First-principles data

Calculations on a neutral P-on-Al antisite (site 2 of 3) in Al3NP2 (space group P-4m2) (48-atom cell, from the pure elements) with r2SCAN+D4 (remark: doubtful: it includes the strain energy of another functional's geometry) yield a formation energy of 2.98 eV.

Calculations on the (112̄0) RuPbTeO₆ surface (space group P312) (7.9 Å thick layer) with r2SCAN yield a largest atomic spin magnetic moment of 1.220 Bohr magnetons.

With HSE06, we obtain for an Au_Mg center in ZnMgS₂ (space group P3m1) (1 out of 9) (remark: doubtful: the run may have ended in a false, metastable or unconverged electronic or spin state) a theoretical widest band gap in the vicinity of the Fermi level of 2.690 eV, a theoretical occupied-unoccupied gap of 0.000 eV and a largest atomic spin magnetic moment of 0.261 Bohr magnetons.

With rev-vdW-DF2, we obtain for a two-dimensional crystal of Ga₂TeSe (space group P3m1) (2-layer-thick film) (remark: doubtful) an electron affinity χ of 4.18 eV.

Calculations on a Rh_S center (site 1 of 3) in V₅S₈ (space group C2/m) (1 out of 16) with TM (remark: doubtful: it includes the strain energy of another functional's geometry) yield an energy of substitution of 3.33 eV.

Calculations on Eu2GeAs2 (space group Cmc21) with HSE06 yield a largest atomic spin magnetic moment of 6.711 Bohr magnetons.

With HSE06, we obtain for the (010) Si₂GeN₄ surface (space group P2₁/m) (7.4 Å thick layer) a theoretical energy gap of 2.27 eV.

Calculations on a Vac_Si× center (site 2 of 5) in SnSi₁₁ (space group P31m) (36-atom host supercell, Sn-rich regime) with MACE-MPA-0 (machine-learned potential) yield a formation energy of 2.32 eV.